Compound, Symmetry, Case, Method, Remark, Result
bare (1̄11) surface of monoclinic HfO₂, -, "F atom (bonded to Hf of the surface; accepting an H bond from O) of reacted HF (split into F (on Hf) and H (on O)), coverage 0.76 × 10¹⁴ cm⁻²", r²SCAN ΔSCF on r²SCAN+rVV10 geometries, "its lab check passed, but had no case like this; other products may be lower", F 1s core-electron binding energy (CEBE) from the adsorbate-free substrate's vacuum level on a scale anchored to one measured line 689.18 eV
alpha-quartz SiO₂, P3₂21, "scandium on the silicon site, net spin moment: 2 μB for charge +1, 1 μB for charge 0, metastable defect configuration for charge +1", r2SCAN, "the same atoms are lower as another defect; one charge would lose its carrier to a band; such barriers missed their lab check, and real ones can be far lower", "classical thermal barrier for hole capture from the 1D configuration-coordinate model, starting charge state 0 0.19 eV"
rearranged hydroxylated (OH-terminated) hexagonal La₂O₃(0001) surface at an adsorbed HF coverage of 0.8 nm⁻², -, surface unit cell of 1.20 nm², r²SCAN+rVV10, "a rebuilt layer, which a real surface needn't reach; from a provisional projection", mean ICOHP for H-O pairs where the added H binds to 1 O -9.40 eV; mean H-O bond order (ICOBI) for added H bonded to 1 O 0.84
aqueous half-reaction [Cu(H2NSO3)(H2O)5]⁺ + e⁻ ⇌ [Cu(H2NSO3)(H2O)3] + 2 H2O, -, "ligand, in any protonation state: sulfamate", ωB97M-V/C-PCM//B3LYP-D4 with no outer waters and a literature proton hydration energy, the same calculation in ωB97M-V/SMD missed its lab check, standard electrode potential relative to the standard hydrogen electrode (SHE) 0.82 V